At the r²SCAN on HSE06 geometries level, interstitial Os in diamond cubic Si (Fd-3m) (charge +1, spin 1/2, about D2d symmetry, nucleus: Si with 4 Si at 2.36 to 2.38 Å and 1 Os at 2.75 Å, 2.75 Å from the atom with the most spin, mean of 2 alike) (remark: sensitive to the k-mesh; rough, as it's sensitive to the k-mesh; the isotropic part lacks core polarization) shows an isotropic HFCC of ²⁹Si of 8.95 MHz and a b(²⁹Si) (A∥ = a + 2b) of -1.23 MHz.